Computed values

We ran DFT-r2SCAN on an O atom (bonded to 2 Ga and 1 Zn; 2.67 Å from the defect) at an O vacancy (charge +2; the missing O was bonded to 2 In and 1 Zn; nearest metals Zn at 2.8 Å, In at 2.9 Å, Zn at 3.2 Å, In at 3.3 Å and Ga at 3.6 Å) in low-density amorphous InGaZnO4 (5.53 g/cm³) (remark: such values missed their lab check; a learned potential made the glass) and found that its ¹⁷O quadrupolar coupling constant C_Q is 4.92 MHz and its quadrupolar asymmetry parameter ηQ is 0.28.
We ran DFT-r2SCAN on the S_W substitutional defect at the (112) symmetric [1-10]-tilt grain boundary in C11b WSi2 (one solute per 0.82 nm² of boundary area) (remark: not checked against measurements) and found that its Rice-Wang change in cleavage work per impurity atom (negative when embrittling), impurity at its minimum-energy site on either cleaved surface is -3.15 eV, its change in work of separation per unit area (solute at its most stable site on either fracture surface) is -0.62 J/m^2 and its E(solute at its most stable site on either fracture surface) − E(solute substituted in bulk WSi2) is -5.25 eV.
We ran DFT-r2SCAN on C substituting for O adjacent to N substituting for O in ordered Hf0.5Zr0.5O2 in Pc (polar orthorhombic phase, Hf and Zr in alternate (001) planes, charge -1, on the O site with 2 Hf at 2.12 to 2.24 Å and 2 Zr at 2.15 to 2.26 Å and the O site with 2 Zr at 2.04 to 2.16 Å and 1 Hf at 2.13 Å, atom: N with 1 C at 1.52 Å, 2 Hf at 2.07 to 2.88 Å and 2 Zr at 2.18 Å, part of the defect) and found that its net Bader charge on N in the ground state is -1.46 e.
We ran DFT-r2SCAN on a near-interface Ga dangling bond with three N back-bonds at Al2O3/Al0.25Ga0.75N(0001) (d = 0.8 Å into Al0.25Ga0.75N, interface 1: Ga-polar Al0.25Ga0.75N(0001)/Al2O3) (remark: one site in one model; the same calculation in HSE06 failed its lab check on Si and SiC) and found that its thermodynamic charge-state transition energy (+1/0) from the valence band top of Al0.25Ga0.75N is 2.31 eV and its thermodynamic charge-state transition energy (0/-1) from the valence band top of Al0.25Ga0.75N is 2.82 eV.
We ran transition-state theory on r2SCAN+rVV10 on the etch step (*Ge)2(*GeH)GeF + HF(g) + H2O(g) → (*Ge)2GeF2 + *GeH2 + H2O(g) (HF breaking the Ge-Ge dimer bond, with H2O as the proton's relay) on Ge(100)-(2×1), with one H on each dimer atom (1.28 nm² cell) (remark: this method missed its lab check on barriers) and found that its log₁₀ of the surface reaction rate constant k (s⁻¹) from the adsorbed state at 25 °C is -8.1, its log₁₀ of the surface reaction rate constant k (s⁻¹) from the adsorbed state at 250 °C is 0.2 and its log₁₀ of the surface reaction rate constant k (s⁻¹) from the adsorbed state at 600 °C is 4.7.
We ran DFT-HSE06 on H interstitial near the m-HfO2(001)/a-SiO2 interface (4.4 Å deep in the amorphous SiO2 measured from interface #2, number of bonds: 1 to O for charge +1 e, 1 to Si for charge -1 e) (remark: one site in one model; a metastable level; this method missed its lab check; includes rebonding) and found that its ΔQ (0/-1) is 7.4 amu^½ Å.
When H2 adsorbed on Si-terminated HfSi(210) (axes b < c < a) is calculated with detailed balance with unit sticking on optB88-vdW//rev-vdW-DF2 (remark: the same calculation in rev-vdW-DF2 missed its lab check on binding energies), the log10 k_des (s⁻¹) at 200 °C is 11.2, the log10 k_des (s⁻¹) at 300 °C is 11.7 and the log10 k_des (s⁻¹) at 400 °C is 12.0.
When the reaction Hf(NMe2)4 → C8H23HfN4* + H* (by C-H scission; Hf(NMe2)4 = tetrakis(dimethylamido)hafnium) at a full inhibitor layer of butyl(dimethylamino)dimethylsilane (bound by SiMe2(nBu)(NMe2) → SiC8H20N* + ½ H2; 1.3 per nm²), less one molecule per cell, on bare Cu(111) (1.48 nm² cell) is calculated with optB88-vdW//r2SCAN+rVV10 (remark: not checked against measurements), the ΔETS (vs. separated reactants) is -0.53 eV and the activation barrier from the adsorbed state is 0.87 eV.
We ran DFT-HSE06 on missing O atom near the interface of amorphous HfO2 with amorphous Al2O3 (a-Al2O3 side, 5.1 Å from interface 2, site with 3 Al nearest neighbors, Fermi level at the valence band maximum of a-HfO2, O2 molecule reference) (remark: one site in one model; not checked against measurements) and found that its E_f (q = 0) is 6.13 eV.
We ran DD-RSH-CAM on a substitutional Cr impurity in diamond cubic Si (remark: may be too deep; this method missed its lab check on levels) and found that its zero-phonon line for hole capture in charge state -1 is 0.87 eV.
We ran ωB97M-V/SMD//B3LYP-D4 on the first transition state in the aqueous cleavage of the Zr-N bond of Zr(OH)3-NHZr(OH)3 (a cluster model of the oxidised surface of a nitride of Zr) by HCl (3 further explicit waters, etchant at 1 mol/L, its parts already together, a path on which the metal first binds the new group; at this point: Zr-Cl forms) and found that its Zr–N(leaving group) Wiberg bond index is 0.53, its IAO atomic charge at the Zr centre is 1.75 e, its IAO charge on the leaving N is -0.96 e and its Wiberg bond index (WBI) for the incipient Zr–Cl bond is 0.10.
When the aqueous half-reaction [VO2Cl2(OH)]²⁻ + H⁺ + e⁻ ⇌ [VOCl2(OH)2]²⁻ is calculated with ωB97M-V/SMD//B3LYP-D4 with no outer waters (remark: this method missed its lab check; the method's mean absolute error on like measurements is 0.49 V), the standard reduction potential on the SHE scale is 0.99 V.
When the reaction O-H* + Si(nBu)(OH)3 → O-Si(nBu)(OH)2* + H2O (Si(nBu)(OH)3 = butyltrihydroxysilane) on amorphous Al2O3 with 7.2 OH per nm² (1.11 nm² cell, gas at 10 Pa) is calculated with transition-state theory on rev-vdW-DF2//r2SCAN+rVV10 (remark: this method missed its lab check on sticking probabilities; a lower path may exist; one patch of a glass that a learned potential made; the saddle covers only part of the step; the slab has a lower form; with estimated vibrations), the log10 of the net rate per site in s⁻¹ at 150 °C, for this reaction in the absence of competing ones is -1.1, the log10 of the net rate per site in s⁻¹ at 250 °C, for this reaction in the absence of competing ones is 1.2, the log10 of the net rate per site in s⁻¹ at 350 °C, for this reaction in the absence of competing ones is 0.6 and the log10 of the net rate per site in s⁻¹ at 450 °C, for this reaction in the absence of competing ones is -0.1.
We ran RPBE//rev-vdW-DF2 on HCOOH adsorbed on Ni(111) (remark: the same calculation in rev-vdW-DF2 missed its lab check) and found that its E_ads (negative if bound) is -0.05 eV and its E_form (ref. H2O(g), CH4(g), H2(g)) is 2.08 eV.
We ran PBEsol + Landauer transport on the C-doped Σ3 (110) twist grain boundary of bcc Mo (solute in interstitial positions, 4.75 per nm² of boundary area) (remark: the same calculation in r2SCAN missed its lab check on pure metals' clean boundaries; may not be converged) and found that its increase in resistance-area product over the clean boundary is 0.114 fΩ m², its specific resistance is 0.855 fΩ m², its mean electron reflectance is 50.6 % and its Landauer conductance per unit cross-sectional area is 0.5919 ×10¹⁵ S/m².
We ran PW6B95-D3(BJ)//ωB97X-D3(BJ) on the reactant-side complex (gas-phase oxidative addition, PtCl2(CO)2 + CH3CH2I → Pt(C2H5)Cl2I(CO)2) (in the singlet electronic state) (remark: not checked against measurements) and found that its enthalpy change from the free reactants at 298 K is -26.6 kJ mol⁻¹.
When an O atom (bonded to 2 Al at 1.74 to 1.79 Å and 1 Ga at 1.92 Å; 0.6 Å into the amorphous Al2O3 from the interface) in a stack of Al2O3 on cation-terminated In0.5Ga0.5As(001) is calculated with PBEsol ΔSCF on HSE06 geometries (remark: atoms' shifts narrowly missed their lab check; one small model of the interface; the alloy is an ordered stand-in), the O 1s CLS vs. mean BE inside a-Al2O3 is 0.06 eV, the initial-state O 1s CLS (vs. a-Al2O3 interior average) is 0.66 eV and the core-hole screening contribution to the O 1s shift with respect to the average line in the interior of the amorphous Al2O3 is -0.60 eV.
When W(100) with one top-layer W atom replaced by C (optimized geometry has C off its nominal site) is calculated with RPBE on rescaled rev-vdW-DF2 geometries (remark: the same calculation in rev-vdW-DF2 missed its lab check on pure metals; metastable, as the impurity lies lower away from the site), the formation energy of substitutional C at the W site with respect to CH4(g) − 2 H2(g) and W(s) is 1.19 eV and the energy of segregation from the corresponding site 4.6 Å deep to this site (negative if favorable) is -3.20 eV.
When the reaction O-H* + HfCl4 → O-HfCl3* + HCl at a full inhibitor layer of trimethoxy(propyl)silane (bound by Si(nPr)(OMe)3 + H* → SiC5H13O2* + CH4O; 1.8 per nm²) on TiN(111), with a full layer of O in the places of the next N, and H on one O in three (1.62 nm² cell) is calculated with r2SCAN+rVV10 (remark: an unconfirmed saddle), the Bader partial charge on the reacting H atom in the transition-state structure is 0.45 e, the Bader partial charge on the reacting Hf atom in the transition-state structure is 2.53 e and the Bader partial charge on the reacting Cl atom in the transition-state structure is -0.44 e.
When NbBe12 in I4/mmm (after r2SCAN structural relaxation) is calculated with PBEsol + Boltzmann transport with a constant mean free path (remark: the same calculation in r2SCAN missed its lab check), the effective carrier density derived from the magnitude of the averaged Hall coefficient at 295 K is 1.92 ×10²² cm⁻³ and the Hall-effect mobility at 295 K per nm of carrier mean free path is 2.05 cm²/Vs.
We ran ωB97M-V/C-PCM//B3LYP-D4 on the cleavage of the Si–O bond in the Ga silicate model cluster Si(OH)3-OGa(OH)2(H2O) by aqueous HF2⁻ (associative attack at 1 molar etchant, with 3 more water molecules included explicitly) (remark: this method missed its lab check; the metal has fewer neighbors than in many solids, so may react far more easily than its film; the metal may hold too few waters; forms with a further bridge, which can be much lower, were left out) and found that its Gibbs free energy barrier at 25 °C (largest rise from the reactants or any preceding minimum) is 36.4 kJ mol⁻¹ and its log10(k_Eyring/s⁻¹) per bond at 25 °C with 1 mol/L etchant is 6.4.
We ran LAK on r2SCAN geometries on a Ga atom (neighbours O at 1.85, 1.87, 1.92 and 1.97 Å; nearest metal Ga at 2.92 Å; 2.21 Å from the defect) at an O vacancy (charge +1; the missing O was bonded to 3 Ga; nearest metals Ga at 1.6 Å, Ga at 1.9 Å, Ga at 2.2 Å, Zn at 3.4 Å and Ga at 3.5 Å) in Ga-Zn-O in the amorphous phase (Ga:Zn at. ratio 2:1) (remark: a learned potential made the glass; this form is never the stable one in HSE06) and found that its l = 0 component of the spin population in the atom's PAW augmentation sphere is 0.000 electrons, its np↑ − np↓ within the atomic PAW sphere is 0.005 electrons and its d contribution to the atomic spin moment inside the PAW sphere is 0.006 electrons.
When the H-loss step CH3NC* → CH2NC* + H* on the ScSi(010) slab (Sc/Si-terminated, bulk cell edges c < a < b) is calculated with rev-vdW-DF2 (remark: this method missed its lab check), the forward barrier Ea,fwd, referenced to the adsorbed reactant is 1.04 eV.
We ran HSE06 (partly with r2SCAN force constants) + T-matrix and Boltzmann transport on interstitial H in AlSb in F-43m (defect charge -1, carrier-phonon scattering not included) (remark: the same calculation in r2SCAN missed its lab check on dopants that give free carriers; the defect's scattering is probably a little low; rough, as an atom is too loosely held to be harmonic) and found that its κph (T = 300 K, n_def = 1 × 10¹⁷ cm⁻³) is 68.4 W m⁻¹ K⁻¹, its phonon heat conductivity for 1 × 10¹⁸ defects per cubic centimetre at 300 K is 66.6 W m⁻¹ K⁻¹, its lattice thermal conductivity κl (300 K, 1e19 defects/cm³) is 54.8 W m⁻¹ K⁻¹, its κph (T = 300 K, N_def = 1 × 10²⁰ cm⁻³) is 27.7 W m⁻¹ K⁻¹ and its κL at 300 K with 1 × 10²¹ defects/cm³ is 11.0 W m⁻¹ K⁻¹.